1. FeCo3Al2 in P4/mmm, (110) surface, ending in FeCo3Al2 over FeCo3Al2: r2SCAN work function 4.91 eV
2. YCoNiSi2(001) surface in I-4m2, Y-terminated, with Si beneath: r2SCAN work function 2.93 eV